ScHfPt4Si2 [#38], neutral point defect Si(Pt) (site 1 of 2), 32-atom cell, from the pure elements / hybrid DFT (HSE06) (remark: doubtful: it includes the strain energy of another functional's geometry) / defect formation energy 2.3 eV
Y8PSe4S3 [#166], neutral point defect v(S), 32-atom cell, from the pure elements / DFT (r2SCAN) / defect formation energy 4.9 eV
Mg2V2O7 [#12], neutral point defect Va(O) (4-fold site), 33-atom cell, from the pure elements / SOGGA (remark: doubtful: it includes the strain energy of another functional's geometry) / defect formation energy 4.8 eV
BaSi2 [P4332], neutral Ba interstitial, 24-atom cell, Si-rich / DFT (r2SCAN) / defect formation energy 5.0 eV
Cd6S5Se [#146], neutral point defect S(i), 24-atom cell, from the pure elements / DFT (r2SCAN) / defect formation energy 1.4 eV
La2Ir2Cu [C2/m], neutral Cu vacancy, 30-atom cell, from the pure elements / DFT-PBEsol (remark: doubtful: it relaxed to a cell whose proportions differ from the given one's by over 8%) / defect formation energy 1.1 eV
Hf2TaS5Te [#156], neutral point defect v(S) (site 4 of 5), 36-atom cell, from the pure elements / r²SCAN+D3(BJ) / defect formation energy 4.6 eV
Nb2Mo3 [P4/mmm], neutral Mo vacancy (site 4 of 4), 40-atom cell, Mo-rich / PET-MAD-S 1.6 (machine-learned potential) / defect formation energy 2.0 eV
Sr2ScO3F [#129], neutral point defect v(F), 28-atom cell, from the pure elements / DFT (r2SCAN) / defect formation energy 6.6 eV
Hf4BN2 [#63], neutral point defect H(i), 42-atom cell, from the pure elements / optPBE-vdW (remark: doubtful: it includes the strain energy of another functional's geometry) / defect formation energy -0.6 eV
CaCuO2 [#123], neutral point defect F(i), 32-atom cell, from the pure elements / r²SCAN+D4 / defect formation energy -1.6 eV
AgCu5 [#123], neutral point defect Cu(Ag), 54-atom cell, Ag-rich / N12 (remark: doubtful: it includes the strain energy of another functional's geometry) / defect formation energy -0.3 eV
Rb2As3 [#69], neutral point defect v(Rb) (10-fold site), 30-atom cell, As-rich / r²SCAN+rVV10 (remark: doubtful: it includes the strain energy of another functional's geometry) / defect formation energy 1.1 eV
Sb4SeTe5 [#8], neutral point defect Se(Te) (site 3 of 5), 30-atom cell, from the pure elements / SOGGA (remark: doubtful: it includes the strain energy of another functional's geometry) / defect formation energy -0.2 eV
SnGe6 [#2], neutral point defect Ge(Sn), 28-atom cell, Ge-rich / DFT (r2SCAN) (remark: doubtful: it includes the strain energy of another functional's geometry) / defect formation energy 0.1 eV
LaGaOSe2 [Pca21], neutral Li interstitial, 40-atom cell, from the pure elements / DFT (LDA) (remark: doubtful: it includes the strain energy of another functional's geometry) / defect formation energy -0.7 eV
AuAg8In3 [P3m1], neutral In-on-Ag antisite (site 3 of 8), 48-atom cell, from the pure elements / SevenNet-0 (machine-learned potential) / defect formation energy -0.4 eV
Mg3Cd3Zn2O8 [#12], neutral point defect Cd(Zn), 32-atom cell, from the pure elements / DFT-PBEsol / defect formation energy 0.9 eV
Ba4SrGaAl5 [#187], neutral point defect v(Al) (6-fold site), 33-atom cell, from the pure elements / r²SCAN+D4 / defect formation energy 1.4 eV
K3NaP2O6F2 [#164], neutral point defect v(F), 42-atom cell, from the pure elements / DFT-PBEsol / defect formation energy 5.4 eV
Mn4AlGe [Pmc21], neutral Mn-on-Al antisite, 24-atom cell, from the pure elements / DFT (r2SCAN) / defect formation energy 1.3 eV
LaPdGa [#187], neutral point defect H(i), 36-atom cell, from the pure elements / DFT (r2SCAN) / defect formation energy -0.3 eV
Ca8As5S [#82], neutral point defect v(As) (site 2 of 2), 28-atom cell, from the pure elements / hybrid DFT (HSE06) (remark: doubtful: it includes the strain energy of another functional's geometry) / defect formation energy 1.3 eV
Au4Cu3In [#12], neutral point defect Cu(In), 32-atom cell, from the pure elements / PET-OMAD-S (machine-learned potential) / defect formation energy 0.3 eV
Hf2Zr5C7 [#166], neutral point defect v(Hf), 42-atom cell, from the pure elements / mBEEF (remark: doubtful: it includes the strain energy of another functional's geometry) / defect formation energy 9.7 eV
In2AlPSb2 [#8], neutral point defect P(Al) (next to 2 P and 2 Sb), 36-atom cell, from the pure elements / r²SCAN+D4 / defect formation energy 2.1 eV
CdSnO2 [#6], neutral point defect v(O) (site 2 of 6), 24-atom cell, from the pure elements / MACE-MPA-0 (machine-learned potential) (remark: doubtful: it includes the strain energy of another functional's geometry) / defect formation energy 3.0 eV
InAl3P2Sb2 [#156], neutral point defect Sb(In), 32-atom cell, from the pure elements / DFT-PBEsol / defect formation energy 1.8 eV
MgZnSiO4 [#12], neutral point defect v(Mg) (site 1 of 2), 28-atom cell, from the pure elements / DFT (r2SCAN) / defect formation energy 8.9 eV
SrGaSi [#109], neutral point defect v(Sr), 30-atom cell, from the pure elements / DFT-PBEsol / defect formation energy 3.1 eV
Ca3LaZn8 [P3], neutral Zn vacancy (site 3 of 4), 36-atom cell, from the pure elements / DFT-PBEsol / defect formation energy 1.1 eV
Sr2Mg2SiGe [#99], neutral point defect v(Mg), 24-atom cell, from the pure elements / DFT (r2SCAN) / defect formation energy 2.0 eV